Computed values

La2Ge (P-62m)
functional: r²SCAN
average net Bader charge per La atom: 0.98 e
average net Bader charge per Ge atom: -1.96 e